Simulation summary

compound; system; theory; remark; result
Si(100)-(2×1), with one H on each dimer atom; "surface Si atom (bonded to 3 Si; 2.7 Å below the adsorbate-free surface's top heavy atom; one of 2 alike) beside intact adsorbed CH2, coverage 0.85 per nm²"; r2SCAN+rVV10; "at best metastable, as a reacted form is lower; a bond of the surface opens"; "minimum Si–Si bond length 2.32 angstrom; length of the longest silicon–silicon bond 2.33 angstrom"
clean C54-TiSi2(001) slab; "surface Si atom (bonded to 2 Si and 3 Ti, and to F of the adsorbate; level with the adsorbate-free surface's top heavy atom; one of 2 alike) beside reacted octafluorocyclobutane (split into F (on Ti), C4F5 (on Ti) and 2 × F (on Si and Ti)), adsorbate coverage of 0.64 per nm²"; r2SCAN+rVV10; "the thin slab distorts; the surface is metastable, as it has a lower form; other products may be lower"; "minimum Si–Si bond length 2.54 angstrom; length of the longest silicon–silicon bond 2.58 angstrom; Si-Ti bond length (min) 2.61 angstrom; maximum Si–Ti bond length 2.83 angstrom; Si(surface)-F(adsorbate) bond distance 1.79 angstrom"